Formula	Symmetry	System	Theory	Remark	Conduction-band effective mass [m₀]	measured
In₂MgO₆Zn₂	R3m, #160	+2.4% (0001) biaxial strain	GGA-PBEsol	-	0.18	-
Cd₃HgTe₄	R3m, #160	-	r²SCAN	-	0.05	-
PbGe3Se4	Pm	-1.5% biaxial strain in the (001) plane	GLLB-SC	-	0.26	-
O₂Ti	P4₂nm, #102	-	GGA-PBE	doubtful	1.11	O2Ti (anatase, I41/amd): electron mass 1 m_e (smallest effective mass, slightly oxygen-deficient)
Hf2ZrSe6	-	sheet	GGA-PBEsol	-	0.31	-
Cl₆InKLiRb	F4̄3m, #216	-	GGA-PBEsol	-	0.49	-
Al₅As₂P₃	R3m, #160	-	GGA-PBE	-	0.33	-
GeSi₂	P3̄m1, #164	-1% (0001) biaxial strain	GGA-PBEsol	-	0.27	-
WO3	P4/nmm	-	r2SCAN+rVV10	doubtful	0.25	WO3 (P21/c): electron mass 0.9 m_e (298 K, approximate value)
orthorhombic perovskite F₃NaZn	-	biaxially strained by +3% in the (001) plane, cell otherwise fixed	GGA-PBEsol	-	0.48	-
Al₃Cd₂GaS₈	C2, #5	biaxially strained by +4.5% in the (010) plane, cell otherwise fixed	GGA-PBEsol	-	0.23	-
Al₂AsSb	R3m, #160	-	GGA-PBE	-	0.09	-
SSe₇Sn₂Zr₂	P3m1, #156	-	rev-vdW-DF2	-	0.42	-
HfO₈Ti₃	P2, #3	-	GFN1-xTB (tight binding)	doubtful	4.30	-
CdHgTe₅Zn₃	Cm, #8	uniaxial [001] strain of +1%	GGA-PBEsol	-	0.05	-
Ga₄In₄S₃Se₅	P3m1, #156	[11̄00], [0001] shear strain component = +4.5%	r2SCAN+D3(BJ)	-	0.16	-